Simulation summary

Ni5SiB [P4/mmm] / r2SCAN / Bader partial charge averaged over Ni sites -0.04 e / Bader partial charge averaged over Si sites 0.50 e / Bader partial charge averaged over B sites -0.28 e
tetragonal Ba2Ge2Bi [P4/mbm, no. 127] / r²SCAN+rVV10 / Bader partial charge averaged over Ba sites 1.20 e / Bader partial charge averaged over Ge sites -0.93 e / Bader partial charge averaged over Bi sites -0.55 e
triclinic C18H20N4 [P-1, no. 2] / r²SCAN+rVV10 / Bader partial charge averaged over C sites 0.24 e / Bader partial charge averaged over H sites 0.04 e / Bader partial charge averaged over N sites -1.26 e
rhombohedral CaGa3(BO3)4 [R32, no. 155] / r2SCAN / Bader partial charge averaged over Ca sites 1.65 e / Bader partial charge averaged over Ga sites 2.09 e / Bader partial charge averaged over B sites 2.43 e / Bader partial charge averaged over O sites -1.47 e
BaCu2Si [Pmmn] / r2SCAN / Bader partial charge averaged over Ba sites 1.17 e / Bader partial charge averaged over Cu sites -0.29 e / Bader partial charge averaged over Si sites -0.58 e
SrAmVO4 [I4mm] / r²SCAN+U / Bader partial charge averaged over Sr sites 1.58 e / Bader partial charge averaged over Am sites 1.86 e / Bader partial charge averaged over V sites 2.00 e / Bader partial charge averaged over O sites -1.36 e
BiSe2 [C2/m] / r²SCAN+rVV10 / Bader partial charge averaged over Bi sites 1.17 e / Bader partial charge averaged over Se sites -0.59 e
Rh3Pt3Sn2 [Pmmm] / r2SCAN / Bader partial charge averaged over Rh sites -0.18 e / Bader partial charge averaged over Pt sites -0.55 e / Bader partial charge averaged over Sn sites 1.09 e
trigonal FeCrIrO6 [P-31c, no. 163] / r²SCAN+U / Bader partial charge averaged over Fe sites 2.00 e / Bader partial charge averaged over Cr sites 1.95 e / Bader partial charge averaged over Ir sites 2.18 e / Bader partial charge averaged over O sites -1.02 e
tetragonal FePtAu2 [P4mm, no. 99] / r2SCAN / Bader partial charge averaged over Fe sites 0.83 e / Bader partial charge averaged over Pt sites -0.46 e / Bader partial charge averaged over Au sites -0.18 e
tetragonal GdCrO4 (gadolinium chromate(V)) [I4122, no. 98] / r²SCAN+U / Bader partial charge averaged over Gd sites 2.25 e / Bader partial charge averaged over Cr sites 2.11 e / Bader partial charge averaged over O sites -1.09 e
hexagonal LaMg2Ga6 [P6/mmm, no. 191] / r2SCAN / Bader partial charge averaged over La sites 1.39 e / Bader partial charge averaged over Mg sites 1.54 e / Bader partial charge averaged over Ga sites -0.74 e
AuBi2 [Pa-3] / r²SCAN+rVV10 / Bader partial charge averaged over Au sites -0.70 e / Bader partial charge averaged over Bi sites 0.35 e
tetragonal FeNi6As [P4/mmm, no. 123] / r2SCAN / Bader partial charge averaged over Fe sites 0.55 e / Bader partial charge averaged over Ni sites -0.05 e / Bader partial charge averaged over As sites -0.24 e
Hf2ZrPd4As4 [Pm] / r2SCAN / Bader partial charge averaged over Hf sites 1.72 e / Bader partial charge averaged over Zr sites 1.73 e / Bader partial charge averaged over Pd sites -0.47 e / Bader partial charge averaged over As sites -0.83 e
InCrSe2 [R3m] / r2SCAN / Bader partial charge averaged over In sites 0.62 e / Bader partial charge averaged over Cr sites 1.25 e / Bader partial charge averaged over Se sites -0.94 e
orthorhombic CaAg2Al [Pnma, no. 62] / r2SCAN / Bader partial charge averaged over Ca sites 1.40 e / Bader partial charge averaged over Ag sites -1.14 e / Bader partial charge averaged over Al sites 0.88 e
trigonal Rb2InRhO4 [P-3m1, no. 164] / r2SCAN / Bader partial charge averaged over Rb sites 0.82 e / Bader partial charge averaged over In sites 1.88 e / Bader partial charge averaged over Rh sites 1.24 e / Bader partial charge averaged over O sites -1.19 e
monoclinic BeIn2I4 [P21, no. 4] / r²SCAN+rVV10 / Bader partial charge averaged over Be sites 1.62 e / Bader partial charge averaged over In sites 0.67 e / Bader partial charge averaged over I sites -0.74 e
triclinic MnInF6 [P-1, no. 2] / r²SCAN+U / Bader partial charge averaged over Mn sites 2.09 e / Bader partial charge averaged over In sites 2.24 e / Bader partial charge averaged over F sites -0.72 e
tetragonal TaGa2 [I41/amd, no. 141] / r2SCAN / Bader partial charge averaged over Ta sites 0.80 e / Bader partial charge averaged over Ga sites -0.40 e
Mg2IrGa [P63/mmc] / r2SCAN / Bader partial charge averaged over Mg sites 1.54 e / Bader partial charge averaged over Ir sites -3.09 e / Bader partial charge averaged over Ga sites 0.01 e
tetragonal Ba2AuGa4Al3 [P-4m2, no. 115] / r2SCAN / Bader partial charge averaged over Ba sites 1.19 e / Bader partial charge averaged over Au sites -1.02 e / Bader partial charge averaged over Ga sites -0.89 e / Bader partial charge averaged over Al sites 0.73 e
orthorhombic MgPd5Si2 [Immm, no. 71] / r2SCAN / Bader partial charge averaged over Mg sites 1.57 e / Bader partial charge averaged over Pd sites -0.70 e / Bader partial charge averaged over Si sites 0.97 e
Ag3Cr(NH3)6(CN)6·2H2O [P-1] / r²SCAN+rVV10 / Bader partial charge averaged over Ag sites 0.47 e / Bader partial charge averaged over Cr sites 1.77 e / Bader partial charge averaged over C sites 0.81 e / Bader partial charge averaged over O sites -1.22 e / Bader partial charge averaged over N sites -1.33 e / Bader partial charge averaged over H sites 0.47 e
orthorhombic Hf3Pd2Si3 [Cmcm, no. 63] / r2SCAN / Bader partial charge averaged over Hf sites 1.47 e / Bader partial charge averaged over Pd sites -1.12 e / Bader partial charge averaged over Si sites -0.72 e
monoclinic Pd3AuBi [P21/m, no. 11] / r2SCAN / Bader partial charge averaged over Pd sites -0.15 e / Bader partial charge averaged over Au sites -0.22 e / Bader partial charge averaged over Bi sites 0.68 e
Cs2UTe3O12 [R-3m] / r2SCAN / Bader partial charge averaged over Cs sites 0.91 e / Bader partial charge averaged over U sites 2.84 e / Bader partial charge averaged over Te sites 3.33 e / Bader partial charge averaged over O sites -1.22 e
Tm2O3 [C2/m] / r2SCAN / Bader partial charge averaged over Tm sites 2.16 e / Bader partial charge averaged over O sites -1.44 e
trigonal WMoTeS3 [P3m1, no. 156] / r²SCAN+rVV10 / Bader partial charge averaged over W sites 1.48 e / Bader partial charge averaged over Mo sites 0.95 e / Bader partial charge averaged over Te sites -0.26 e / Bader partial charge averaged over S sites -0.73 e
monoclinic Tl3AgZr2Se6 [C2/m, no. 12] / r²SCAN+rVV10 / Bader partial charge averaged over Tl sites 0.57 e / Bader partial charge averaged over Ag sites 0.42 e / Bader partial charge averaged over Zr sites 2.04 e / Bader partial charge averaged over Se sites -1.03 e
tetragonal SrAg4In4 [I4/m, no. 87] / r2SCAN / Bader partial charge averaged over Sr sites 1.40 e / Bader partial charge averaged over Ag sites -0.45 e / Bader partial charge averaged over In sites 0.10 e